interstitial H in amorphous In-Ga-Zn oxide (In:Ga:Zn = 3:1:2) (168-atom sample no. 5) was studied in DD-PBE0 (remark: a learned potential made the glass; the activation energy is too high, to judge by measurements; the highest saddle's energy is only estimated), where its long-range migration barrier from the deepest site (charge +1) equals 1.24 eV. C7H4NO4⁻ in water (singlet, protonated at ring N; ligand, in any protonation state: dipicolinate) was studied in B3LYP-D4/C-PCM with 12 explicit outer waters, where its mean number of hydrogen bonds donated to the outer waters equals 0.0 and its mean number of hydrogen bonds accepted from the outer waters equals 6.3. A Cr atom occupying an Al lattice site in w-aluminum nitride (charge +1, 2 unpaired electrons, no free-carrier scattering, 1e20 defects/cm³, 300 K, relaxation-time approximation) was studied in PBEsol (partly with r2SCAN force constants) + T-matrix and Boltzmann transport (remark: the same calculation in r2SCAN missed its lab check on dopants that give free carriers; the defect's scattering is probably a little low; leaves out scattering by the defect's spin or reorientation), where its phonon frequency (below which 50% of the heat is carried) equals 3.7 THz and its phonon mean free path (below which 50% of the heat is carried) equals 430 nm. Within rev-vdW-DF2, BH2 adsorbed on Ir(211) (remark: this method missed its lab check; some starts fell apart, so it may be short-lived) is found to have a formation energy (against BH3(g) and H2(g)) of -2.45 eV. initially bare anatase TiO2(101), after adsorbing 1.7 HBr per nm² (1.16 nm² cell) was studied in r2SCAN+rVV10, where its number of broken back bonds in the cell equals 0.0. Within PBE0-D3(BJ), the gas-phase reaction Y(vinyl)3 → Y(vinyl)2 + vinyl is found to have a Y-C distance to the leaving ligand in the reactant of 2.306 Å, a total Wiberg-Mayer bond order to the leaving ligand of 0.71, a relaxed force constant of the bond that breaks of 175 N/m, a Bader charge on the leaving ligand in the reactant of -0.68 e and an electronic dissociation energy to unrelaxed fragments of 373 kJ/mol. Within r2SCAN + spin-orbit coupling, Zr3NiO (Cmcm) (r2SCAN structure, axes a < c < b) is found to have a ballistic conductance per area (across the (001) plane) of 0.399 ×10¹⁵ S/m², a ballistic conductance per area (across the (100) plane) of 0.545 ×10¹⁵ S/m², a ballistic conductance per area (across the (010) plane) of 0.409 ×10¹⁵ S/m², a ballistic conductance per area (across the (110) plane) of 0.532 ×10¹⁵ S/m², a ballistic conductance per area (across the (101) plane) of 0.552 ×10¹⁵ S/m² and a ballistic conductance per area (across the (011) plane) of 0.441 ×10¹⁵ S/m². A C atom (bonded to 3 H and N; one of 2 alike) of gaseous (dimethylamino)silane (SiH3(NMe2)) (isolated molecule) was studied in RPBE ΔSCF on r2SCAN+rVV10 geometries, where its core-level C 1s binding energy (from the vacuum level, calibrated to one measured line) equals 291.48 eV and its core-level C 1s binding-energy shift (relative to C bonded to 4 H in gaseous CH4) equals 0.64 eV. Within r2SCAN+rVV10, the band of the O-H stretch of OH bonded to Al (3 modes per cell) on amorphous Al2O3 surface with 7.2 OH groups per nm² (1.1 nm² cell) (remark: such values missed their lab check in r2SCAN+rVV10; one small patch, and a learned potential made the glass) is found to have a harmonic wavenumber of the band's lowest mode of 3848 cm-1, a harmonic wavenumber of the band's highest mode of 3888 cm-1, a harmonic wavenumber (as seen by a field normal to the surface) of 3862 cm-1 and a harmonic wavenumber (as seen by a field parallel to the surface) of 3876 cm-1. Within rev-vdW-DF2, Hf in place of one Si atom 0.4 Å below the Si-terminated NbSi2(10-12) surface (remark: this method missed its lab check on pure metals) is found to have a substitution energy (Hf taken from solid Hf, Si returned to solid Si) of 0.93 eV and a segregation energy (from the like site 4.1 Å deep, negative if this site is favored) of -0.52 eV. An I atom (bonded to 3 Zn of the surface) of reacted SiH2I2 (split into H2ISi (on O) and I (on Zn)) on pristine surface of amorphous InGaZnO4 (coverage 0.86 per nm²) was studied in HSE06 ΔSCF on r2SCAN+rVV10 geometries (remark: its lab check passed, but had no case like this; one small patch, and a learned potential made the glass; other products may be lower), where its core-level I 3d5/2 binding energy (from the vacuum level of the adsorbate-free surface, calibrated to one measured line) equals 626.67 eV. Within HSE06-D3(BJ)//r2SCAN+rVV10, the reaction SiCl4 → SiCl3* + Cl* (opening one of the surface's Si-Si bonds) on Si(100)-(2×1):H with one H per dimer atom (1.18 nm² cell) (remark: r2SCAN+rVV10 missed its lab check on barriers; other bonds change too) is found to have an activation barrier (from the adsorbed state) of 2.07 eV and a transition-state energy (relative to the separated reactants) of 1.62 eV.